First-principles data

Within DFT (r2SCAN), Pb3Cd3Th2 (Pmmm) is found to have an interband ε2 (3 eV) of 12 and an interband ε2 (5 eV) of 8.9. PtNbZr2 (P4/mmm) was studied in DFT (r2SCAN), where its interband ε2 (0.5 eV) equals 114, its interband ε2 (0.75 eV) equals 63, its interband ε2 (1 eV) equals 45, its interband ε2 (1.25 eV) equals 39, its interband ε2 (1.5 eV) equals 36 and its interband ε2 (2 eV) equals 25. Co3Ir (Pmm2) was studied in DFT (r2SCAN), where its interband ε2 (3 eV) equals 18 and its interband ε2 (5 eV) equals 6.5. Ga3Zn4PdY2 (P-4m2) was studied in DFT (r2SCAN), where its interband ε2 (0.5 eV) equals 82, its interband ε2 (0.75 eV) equals 39, its interband ε2 (1 eV) equals 24, its interband ε2 (1.25 eV) equals 23, its interband ε2 (1.5 eV) equals 20 and its interband ε2 (2 eV) equals 14. Within DFT (r2SCAN), Mg4Rh5Sn (P4/mmm) is found to have an interband ε2 (3 eV) of 8.5 and an interband ε2 (5 eV) of 6.9. AuCo2Hf (P4/mmm) was studied in DFT (r2SCAN), where its interband ε2 (0.5 eV) equals 20, its interband ε2 (0.75 eV) equals 16, its interband ε2 (1 eV) equals 20, its interband ε2 (1.25 eV) equals 24, its interband ε2 (1.5 eV) equals 28 and its interband ε2 (2 eV) equals 35. ordered CaRh2Sn0.5Ge1.5 (P-4m2) was studied in DFT (r2SCAN), where its interband ε2 (0.5 eV) equals 86, its interband ε2 (0.75 eV) equals 49, its interband ε2 (1 eV) equals 33, its interband ε2 (1.25 eV) equals 35, its interband ε2 (1.5 eV) equals 24 and its interband ε2 (2 eV) equals 13. GaNi8Sc3 (R3m) was studied in DFT (r2SCAN), where its interband ε2 (3 eV) equals 13 and its interband ε2 (5 eV) equals 9.0. L21 GaVRu2 was studied in DFT (r2SCAN), where its interband ε2 (3 eV) equals 39 and its interband ε2 (5 eV) equals 9.9. Y2RuIn (P4/mmm) was studied in DFT (r2SCAN), where its interband ε2 (3 eV) equals 14 and its interband ε2 (5 eV) equals 7.5. Y8SiAs4S3 (R-3m) was studied in DFT (r2SCAN), where its interband ε2 (0.5 eV) equals 6.2, its interband ε2 (0.75 eV) equals 2.2, its interband ε2 (1 eV) equals 2.0, its interband ε2 (1.25 eV) equals 5.1, its interband ε2 (1.5 eV) equals 6.8 and its interband ε2 (2 eV) equals 6.2. Au3Ag2Mg (Cmmm) was studied in DFT (r2SCAN), where its interband ε2 (0.5 eV) equals 96, its interband ε2 (0.75 eV) equals 35, its interband ε2 (1 eV) equals 14, its interband ε2 (1.25 eV) equals 8.6, its interband ε2 (1.5 eV) equals 8.0 and its interband ε2 (2 eV) equals 6.3. VPN3 (Amm2) was studied in DFT (r2SCAN), where its interband ε2 (0.5 eV) equals 3.7, its interband ε2 (0.75 eV) equals 2.5, its interband ε2 (1 eV) equals 2.7, its interband ε2 (1.25 eV) equals 2.2, its interband ε2 (1.5 eV) equals 4.3 and its interband ε2 (2 eV) equals 5.4. Heusler SnPd2Yb was studied in DFT (r2SCAN), where its interband ε2 (3 eV) equals 7.5 and its interband ε2 (5 eV) equals 8.2. ordered CuTe0.25Se0.5S0.25 (I-4) was studied in DFT (r2SCAN), where its interband ε2 (0.5 eV) equals 69, its interband ε2 (0.75 eV) equals 34, its interband ε2 (1 eV) equals 11, its interband ε2 (1.25 eV) equals 5.3, its interband ε2 (1.5 eV) equals 2.9 and its interband ε2 (2 eV) equals 1.2. Within DFT (r2SCAN), PtNi8 (I4/mmm) is found to have an interband ε2 (3 eV) of 10 and an interband ε2 (5 eV) of 4.8.